Simulation summary

| formula | case | method | remark | Bader charge of C (ground state) [e] | Bader charge of C (with the core hole, counting its charge) [e] | adsorbate's gain of Bader electrons with the core hole (which overstates the charge transfer) | range of the initial-state C 1s shifts over the like atoms (highest less lowest) [eV] |
|---|---|---|---|---|---|---|---|
| a-SiO₂ with OH coverage of 4.1 nm⁻² | C atom (in a molecule with no bond to the surface; bonded to O and Co; one of 2 alike) of intact adsorbed CoCp(CO)2, adsorbed at an areal density of 0.69/nm² | r²SCAN on r²SCAN+rVV10 geometries | one small patch, and a learned potential made the glass; the surface is metastable, as it has a lower form | 0.95 | 0.39 | 0.06 | 0.19 |